Computed values

Within r2SCAN+SOC, TaTcIrAl(110) surface [F-43m, #216] (13.1 Å film) (remark: doubtful: it includes the strain energy of another functional's geometry) is found to have a surface energy σ of 2.90 J/m².
A Ge-for-Ga substitution (site 1 of 3) in Ca4MgGa3 [P4/mmm, #123] (1 in 12) was studied in DFT (LDA), where its density of states within about 0.4 eV of the Fermi energy equals 0.494 states/eV per atom.
Within DFT-HSE06, Sr2CaSe3 [Cmcm, #63] is found to have an average distance between Sr and its 6 nearest neighbours of 3.117 Å.
A neutral vacant Li site (site 2 of 5) in Li8TeSe3O16 [P2, #3] (28-atom cell) was studied in DFT-HSE06, where its calculated maximum gap around the Fermi energy equals 1.906 eV, its calculated electronic gap between occupied and empty levels equals 1.906 eV, its total magnetization of the cell equals 1 μB and its highest spin moment of any atom equals 0.678 μB.
Lu4Hf3O12 [P-1, #2] was studied in DFT-PBEsol, where its ΔHf equals -3.61 eV per atom.
Ti2Pt3Cu3(10-10) surface [R32, #155] (6.1 Å film) was studied in DFT-HSE06, where its vacuum work function equals 4.47 eV.
A (311)-oriented surface of dimagnesium silicide (Mg2Si) [Fm-3m, #225] (17.2 Å film) was studied in DFT-PBEsol, where its surface energy σ equals 1.26 J/m².
Within rMS-RPBEl, Mg3RuRh2Sn3(10-10) surface [P-62m, #189] (19.5 Å film) is found to have a vacuum work function of 4.09 eV.
A neutral vacant Pt site in ZrPtPd2 [P4/mmm, #123] (32-atom cell, from the pure elements) was studied in DFT-PBEsol, where its formation enthalpy equals 2.80 eV.
When Cu2CdGeSe4 (I-42m) is measured, the band gap is 1.2 eV (α, stannite type). tetragonal copper cadmium germanium selenide was studied in DFT-HSE06 (remark: doubtful), where its calculated maximum gap around the Fermi energy equals 0.922 eV.
Within DFT (LDA), an As-for-Si substitution in Co2ZrSi2 [I4/mmm, #139] (1 in 10) (remark: doubtful: it includes the strain energy of another functional's geometry) is found to have a substitution energy of 0.72 eV.
Ti8In(001) surface [I4/mmm, #139] (5.9 Å film) was studied in r2SCAN+rVV10, where its vacuum work function equals 3.89 eV.
Within HISS, the (11-20) surface of NaGaSi [P63/mmc] (6.1 Å film) (remark: doubtful: so small a gap may close between the k-points) is found to have a calculated band-gap energy of 0.08 eV.
A S-for-O substitution (site 1 of 3) in Ba5Co5O14 [P-3m1, #164] (1 in 14) was studied in DFT-HSE06 (remark: doubtful), where its calculated maximum gap around the Fermi energy equals 1.835 eV.
Within PBEsol+SOC, the (110) surface of Mn2PtPd [Pmmm] (4.4 Å film) (remark: not the ground state) is found to have a density of states within about 0.2 eV of the Fermi energy of 0.455 states/eV per atom, a highest spin moment of any atom of 3.943 μB and a largest orbital moment magnitude on any atom of 0.062 μB.
Within r2SCAN+rVV10, a nanosheet of ScSb5Se6Te3 (remark: doubtful) is found to have an ionization energy of 4.89 eV.
Rb4KI5 [I4/mmm, #139] was studied in DFT-r2SCAN, where its ΔHf equals -1.84 eV per atom.
A neutral Ga-on-Mg antisite defect (12-fold site) in Mg3ZnGa4 [P-1, #2] (32-atom cell) was studied in DFT-r2SCAN, where its mean radial displacement of the defect's first coordination shell (positive outward) equals -0.044 Å and its largest atomic shift in the host crystal equals 0.438 Å.
Within optB88-vdW, Hf2ZrIn3(010) surface [Cmmm, #65] (13.1 Å film) is found to have a density of states within about 0.2 eV of the Fermi energy of 0.700 states/eV per atom.
ZnAlAsS [R3m, #160] was studied in DFT-PBEsol, where its softest optical mode frequency at q = 0 (negative if unstable) equals 68.76 cm⁻¹.
Within DFT-PBEsol, an As-for-Ge substitution in GeSi7 [R-3m, #166] (under +0.8% of biaxial strain in the (0001) plane ({111} on the underlying cubic axes), 1 in 4) is found to have a density of states within about 0.4 eV of the Fermi energy of 0.446 states/eV per atom.
The (110) surface of Y2Sc3 [I4/mmm] (4.8 Å film) was studied in DFT-PBEsol, where its surface energy σ equals 1.10 J/m².
Within DFT-r2SCAN, VRu3(0001) surface [P6_3/mmc, #194] (6.3 Å film) is found to have a density of states within about 0.2 eV of the Fermi energy of 1.159 states/eV per atom.
A Te-for-P substitution in NiAs-type aluminum monophosphide [P6_3/mmc, #194] (1 in 18) was studied in DFT-HSE06, where its density of states within about 0.4 eV of the Fermi energy equals 0.049 states/eV per atom.
Within DFT-HSE06, In2Al3N5(100) surface [C2, #5] (7.3 Å film) is found to have a surface energy σ of 2.74 J/m².
Within DFT-HSE06, the (11-20) surface of Au2Cu3InSn6 [R-3] (7.5 Å film) is found to have a calculated band-gap energy of 0.00 eV.
NiAs-type cobalt monoantimonide(11-20) surface (9.6 Å film) was studied in HISS, where its density of states within about 0.4 eV of the Fermi energy equals 0.419 states/eV per atom.
Within DFT-PBEsol, a Zr-for-Sn substitution in hexagonal PtSn (1 in 16) is found to have a density of states within about 0.4 eV of the Fermi energy of 0.362 states/eV per atom.
In the lab, undoped BaTiO3 (P4mm) shows a band gap of 3.1 eV (single crystal). A Rb-for-Ba substitution in tetragonal barium titanium oxide (1 in 8) was studied in DFT-PBEsol, where its calculated maximum gap around the Fermi energy equals 1.959 eV and its calculated electronic gap between occupied and empty levels equals 0.000 eV.
Within OFR2, Ir6Zn3Al2Ga [Cmmm, #65] is found to have a V/N of 13.4 Å3/atom.
A Se-for-S substitution (next to 1 Ca and 3 Mo) in CaMo6S8 [R-3, #148] (1 in 16) was studied in DFT (LDA), where its density of states within about 0.4 eV of the Fermi energy equals 0.531 states/eV per atom.
Ba7GaBi2O2 [I4/mmm, #139] was studied in SevenNet-0 (machine-learned potential), where its V/N equals 37.0 Å3/atom.